Computed values

1. lone bismuth atom on a free-standing one-layer 1H-WS2 membrane with one missing S atom in the top face: r²SCAN+rVV10 (remark: this method missed its lab check) binding energy at the global-minimum site with respect to the free atom, positive if bound 2.62 eV, saddle-point energy for permeation relative to the free atom 6.85 eV, energy at the most stable site relative to bulk Bi -0.07 eV, transition-state energy of through-layer migration, bulk bismuth as reference 9.40 eV, energy of the lowest-energy site referenced to the adatom on the pristine sheet -2.34 eV, transition-state energy for passing through the sheet, relative to an adatom on the pristine sheet 7.13 eV
2. isolated Rh atom on substrate-free 1H-NbS2 single layer with a through-thickness S divacancy, one S atom missing from each face at the same lateral site: RPBE on rev-vdW-DF2 geometries (remark: the same calculation in r2SCAN+rVV10 missed its lab check) binding energy at the global-minimum site with respect to the free atom, positive if bound 5.45 eV, saddle-point energy for permeation relative to the free atom -3.69 eV, energy of the lowest-energy site referenced to the adatom on the pristine sheet -1.69 eV, transition-state energy for passing through the sheet, relative to an adatom on the pristine sheet 0.07 eV
3. isolated Ag atom on substrate-free 1H-WSe2 single layer with a through-thickness Se divacancy, one Se atom missing from each face at the same lateral site: r²SCAN+rVV10 (remark: this method missed its lab check) binding energy at the global-minimum site with respect to the free atom, positive if bound 2.24 eV, saddle-point energy for permeation relative to the free atom 0.97 eV, energy at the most stable site relative to bulk Ag 0.93 eV, transition-state energy of through-layer migration, bulk silver as reference 4.13 eV, energy of the lowest-energy site referenced to the adatom on the pristine sheet -1.53 eV, transition-state energy for passing through the sheet, relative to an adatom on the pristine sheet 1.67 eV
4. aluminium (No. 225), Mn-F complex (substitutional Mn and off-center substitutional F on two Al sites), cell with 108 lattice sites, actual separation 3.51 Å, nominal site separation 4.88 Å, 2 bridging host atoms, F 3-fold coordinated to Al: PBEsol on rescaled r²SCAN geometries (remark: the same calculation in r2SCAN missed its lab check on indium's pairs in Cu and Ag; takes r2SCAN's k-mesh correction, which is too large for this functional; may include binding to the vacancy beside F; may not be converged with the k-mesh) binding energy Eb (positive values indicate an attractive interaction) 0.081 eV
5. Cu on free-standing pristine graphene under +6% biaxial strain (tensile): RPBE on r²SCAN+rVV10 geometries (remark: the same calculation in r2SCAN+rVV10 missed its lab check) binding energy at the global-minimum site with respect to the free atom, positive if bound 0.15 eV, saddle-point energy for permeation relative to the free atom 5.02 eV
6. one Ta atom on free-standing monolayer h-BN with a single B vacancy whose 3 rim atoms are replaced by O: HSE06+rVV10 on r²SCAN+rVV10 geometries (remark: the same calculation in r2SCAN+rVV10 missed its lab check) binding energy at the global-minimum site with respect to the free atom, positive if bound 1.96 eV, saddle-point energy for permeation relative to the free atom -0.15 eV, energy of the lowest-energy site referenced to the adatom on the pristine sheet -1.28 eV, transition-state energy for passing through the sheet, relative to an adatom on the pristine sheet 0.53 eV
7. single Ag atom on freestanding graphene with a four-atom vacancy (one C atom and its three neighbours missing): RPBE on r²SCAN+rVV10 geometries (remark: the same calculation in r2SCAN+rVV10 missed its lab check) binding energy at the global-minimum site with respect to the free atom, positive if bound -0.55 eV, saddle-point energy for permeation relative to the free atom 0.02 eV, energy of the lowest-energy site referenced to the adatom on the pristine sheet 0.31 eV, transition-state energy for passing through the sheet, relative to an adatom on the pristine sheet -0.22 eV
8. individual Pt atom on free-standing graphene with a pore-6 defect (six atoms of one ring removed) and 6 O substitutionals on the rim sites: r²SCAN+rVV10 (remark: this method missed its lab check) binding energy at the global-minimum site with respect to the free atom, positive if bound 2.59 eV, saddle-point energy for permeation relative to the free atom -0.55 eV, energy at the most stable site relative to bulk Pt 3.52 eV, transition-state energy of through-layer migration, bulk platinum as reference 5.56 eV, energy of the lowest-energy site referenced to the adatom on the pristine sheet -0.84 eV, transition-state energy for passing through the sheet, relative to an adatom on the pristine sheet 1.20 eV
9. Mn adatom on a free-standing 1T-ZrS2 monolayer with a nearest-neighbour S divacancy across the layer, one vacancy in the top and one in the bottom face: rev-vdW-DF2 on r²SCAN+rVV10 geometries (remark: the same calculation in r2SCAN+rVV10 missed its lab check; includes a lasting relaxation of the sheet; the empty opening is metastable) binding energy at the global-minimum site with respect to the free atom, positive if bound 2.96 eV, saddle-point energy for permeation relative to the free atom -1.73 eV, energy of the lowest-energy site referenced to the adatom on the pristine sheet -0.01 eV, transition-state energy for passing through the sheet, relative to an adatom on the pristine sheet 1.22 eV
10. one Al atom on free-standing graphene with a divacancy whose 4 rim atoms are replaced by N and O in turn: r²SCAN+rVV10 (remark: this method missed its lab check) binding energy at the global-minimum site with respect to the free atom, positive if bound 3.89 eV, energy at the most stable site relative to bulk Al -0.15 eV, energy of the lowest-energy site referenced to the adatom on the pristine sheet -2.82 eV
11. copper (No. 225), Al-Ru complex formed by replacing two Cu atoms with one Al and one Ru, 4.41 Å pair in a 108-site cell, parent sites 4.37 Å apart, 2 host atoms common to both first shells: r²SCAN (remark: this method missed its lab check on indium's pairs in Cu and Ag) binding energy Eb (positive values indicate an attractive interaction) 0.055 eV
12. isolated Cu atom on substrate-free 1H-WSe2 single layer with a through-thickness Se divacancy, one Se atom missing from each face at the same lateral site: HSE06+rVV10 on r²SCAN+rVV10 geometries (remark: the same calculation in r2SCAN+rVV10 missed its lab check) binding energy at the global-minimum site with respect to the free atom, positive if bound 2.68 eV, saddle-point energy for permeation relative to the free atom 0.18 eV, energy of the lowest-energy site referenced to the adatom on the pristine sheet -1.77 eV, transition-state energy for passing through the sheet, relative to an adatom on the pristine sheet 1.09 eV